ωB97M-V//ωB97X-D3(BJ) gives gaseous PdS (name: palladium monosulfide) (remark: the singlet is spin-contaminated, so the true gap is probably about twice this) an electronic energy of the singlet state with respect to the triplet state of 0.28 eV. ωB97M-V//ωB97X-D3(BJ) gives gaseous OsCl3⁺ (triplet, cation of: osmium trichloride) (remark: the singlet is spin-contaminated, so the true gap is probably about twice this) an electronic energy of the singlet state with respect to the triplet state of 0.36 eV. B2GP-PLYP-D3(BJ)//ωB97X-D3(BJ) gives gaseous NbS⁻ (triplet, anion of: niobium monosulfide) (remark: the singlet is spin-contaminated, so the true gap is probably about twice this; a ground state's spin is unsure) an electronic energy of the singlet state with respect to the triplet state of 0.34 eV. PBE0-D3(BJ)//ωB97X-D3(BJ) predicts that gaseous IrF6⁻ (triplet, anion of: iridium hexafluoride) (remark: the singlet is spin-contaminated, so the true gap is probably about twice this) has an electronic energy of the singlet state with respect to the triplet state of 0.30 eV. PBE0-D3(BJ)//ωB97X-D3(BJ) gives gaseous Mo(iPrCp)H (name: hydrido(isopropylcyclopentadienyl)molybdenum) (remark: the singlet is spin-contaminated, so the true gap is probably about twice this; a ground state's spin is unsure) an electronic energy of the singlet state with respect to the triplet state of 0.23 eV. r2SCAN-D4//ωB97X-D3(BJ) predicts that gaseous WF(NH2) (name: amidofluorotungsten) (remark: the singlet is spin-contaminated, so the true gap is probably about twice this; a ground state's spin is unsure) has an electronic energy of the singlet state with respect to the triplet state of -0.10 eV. r2SCAN-D4//ωB97X-D3(BJ) predicts that gaseous TaFCl⁺ (triplet, cation of: chlorofluorotantalum) (remark: the singlet is spin-contaminated, so the true gap is probably about twice this) has an electronic energy of the singlet state with respect to the triplet state of 0.17 eV. ωB97M-V//ωB97X-D3(BJ) predicts that gaseous MoOClBr (name: bromochlorooxomolybdenum) (remark: the singlet is spin-contaminated, so the true gap is probably about twice this) has an electronic energy of the singlet state with respect to the triplet state of 0.27 eV. r2SCAN-D4//ωB97X-D3(BJ) predicts that gaseous Ir(C5Me5) (name: (pentamethylcyclopentadienyl)iridium) (remark: a ground state's spin is unsure) has an electronic energy of the singlet state with respect to the triplet state of 0.12 eV. r2SCAN-D4//ωB97X-D3(BJ) predicts that gaseous IrCl(PF3) (name: chloro(trifluorophosphine)iridium) (remark: the singlet is spin-contaminated, so the true gap may differ much) has an electronic energy of the singlet state with respect to the triplet state of 0.09 eV. B2GP-PLYP-D3(BJ)//ωB97X-D3(BJ) gives gaseous TiCl3(NH3)⁻ (triplet, anion of: amminetrichlorotitanium) (remark: the singlet is spin-contaminated, so the true gap is probably about twice this) an electronic energy of the singlet state with respect to the triplet state of 0.45 eV. ωB97M-V//ωB97X-D3(BJ) predicts that gaseous RhO(OH) (name: hydroxooxorhodium) (remark: the singlet is spin-contaminated, so the true gap is probably about twice this) has an electronic energy of the singlet state with respect to the triplet state of 0.20 eV. r2SCAN-D4//ωB97X-D3(BJ) gives gaseous PdO(OH)⁻ (triplet, anion of: hydroxooxopalladium) (remark: the singlet is spin-contaminated, so the true gap is probably about twice this) an electronic energy of the singlet state with respect to the triplet state of 0.32 eV. B2GP-PLYP-D3(BJ)//ωB97X-D3(BJ) gives gaseous CrCp2 (name: bis(cyclopentadienyl)chromium) (remark: the singlet is spin-contaminated, so the true gap is probably about twice this) an electronic energy of the singlet state with respect to the triplet state of 0.51 eV. B2GP-PLYP-D3(BJ)//ωB97X-D3(BJ) predicts that gaseous MoCp(OH) (name: (cyclopentadienyl)(hydroxo)molybdenum) (remark: the singlet is spin-contaminated, so the true gap is probably about twice this) has an electronic energy of the singlet state with respect to the triplet state of 0.23 eV. B2GP-PLYP-D3(BJ)//ωB97X-D3(BJ) predicts that gaseous TiCl(OH) (name: chloro(hydroxo)titanium) (remark: the singlet is spin-contaminated, so the true gap is probably about twice this) has an electronic energy of the singlet state with respect to the triplet state of 0.43 eV. ωB97M-V//ωB97X-D3(BJ) predicts that gaseous WOCl⁺ (triplet, cation of: chlorooxotungsten) (remark: the singlet is spin-contaminated, so the true gap is probably about twice this) has an electronic energy of the singlet state with respect to the triplet state of 0.28 eV. ωB97M-V//ωB97X-D3(BJ) gives gaseous TiClBr (name: bromochlorotitanium) (remark: the singlet is spin-contaminated, so the true gap is probably about twice this) an electronic energy of the singlet state with respect to the triplet state of 0.36 eV. B2GP-PLYP-D3(BJ)//ωB97X-D3(BJ) predicts that gaseous TiF⁻ (triplet, anion of: titanium monofluoride) (remark: the singlet is spin-contaminated, so the true gap is probably about twice this) has an electronic energy of the singlet state with respect to the triplet state of 0.44 eV. ωB97M-V//ωB97X-D3(BJ) gives gaseous Te(NH2)⁺ (triplet, cation of: amidotellurium) (remark: the singlet is spin-contaminated, so the true gap may differ much; a ground state's spin is unsure) an electronic energy of the singlet state with respect to the triplet state of -0.02 eV. PBE0-D3(BJ)//ωB97X-D3(BJ) gives gaseous NbF2Cl2⁻ (triplet, anion of: dichlorodifluoroniobium) (remark: the singlet is spin-contaminated, so the true gap may differ much; a ground state's spin is unsure) an electronic energy of the singlet state with respect to the triplet state of 0.16 eV. B2GP-PLYP-D3(BJ)//ωB97X-D3(BJ) gives gaseous NiCl(NH2) (name: amidochloronickel) (remark: the singlet is spin-contaminated, so the true gap is probably about twice this) an electronic energy of the singlet state with respect to the triplet state of 0.61 eV. ωB97M-V//ωB97X-D3(BJ) gives gaseous RuEt⁻ (triplet, anion of: ethylruthenium) (remark: the singlet is spin-contaminated, so the true gap is probably about twice this; spin-contaminated) an electronic energy of the singlet state with respect to the triplet state of 0.51 eV. r2SCAN-D4//ωB97X-D3(BJ) gives gaseous Zr(MeCp)(OMe) (name: methoxo(methylcyclopentadienyl)zirconium) (remark: the singlet is spin-contaminated, so the true gap is probably about twice this) an electronic energy of the singlet state with respect to the triplet state of 0.15 eV.